Computed values

* hexagonal La2O3 (P-3m1), +2.25% biaxial strain in the (0001) plane: HSE06@PBE calculated E_gap 5.46 eV; vs measured: unstrained La2O3 (P-3m1): band gap 6.0 eV (approximate)
* indium gallium aluminum arsenide In₂GaAlAs₄ (Pmm2): HSE calculated E_gap 1.13 eV
* marcasite-type ruthenium diarsenide, +1.6% biaxial strain in the (001) plane: GW (G₀W₀@PBE) calculated E_gap 0.73 eV; vs measured: unstrained RuAs2 (Pnnm): optical gap 0.8 eV (300 K, direct, approximate)
* Ga6AlP3As4 (R3m), +3% uniaxial strain along [11-20], other dimensions held: GGA-PBEsol calculated E_gap 0.66 eV